corundum (aluminium oxide), point defect Ni(Al), charge -1, spin 1, about C3 symmetry, nucleus: Ni with 6 O at 1.98 to 2.07 Å, part of the defect and with the most spin
functional: HSE
remark: transition-metal guests' couplings missed their lab check; much of the isotropic part may be the PAW potential's error; the orbital term is left out, and may be large
⁶¹Ni isotropic hyperfine coupling constant a_iso: 73.5 MHz

monoclinic zirconium oxide, point defect Ni(Zr), charge 0, spin 1, about C1 symmetry, nucleus: Ni with 6 O at 1.86 to 2.18 Å, part of the defect and with the most spin
functional: r2SCAN on HSE06 geometries
remark: transition-metal guests' couplings missed their lab check; a lower, rearranged state exists; much of the isotropic part may be the PAW potential's error; the orbital term is left out, and may be large
⁶¹Ni isotropic hyperfine coupling constant a_iso: 19.5 MHz